{"compound": "C2 Nb1 Si1", "space_group": "P3m1", "system": "P3m1 ordered phase, 38% dissimilar pairs", "method": "DFT (r2SCAN)", "remark": "doubtful: it includes the strain energy of another functional's geometry", "formation energy per atom [eV/atom]": -0.02}